Simulation summary

We ran DFT (r2SCAN) on Cu6YTl8LiF24 in Pm-3 and found that its largest atomic magnetic moment is 0.77 μB, its spontaneous magnetization is 0.12 T and its ferromagnetic stabilization energy relative to the lowest competing magnetic order is 4 meV per magnetic atom.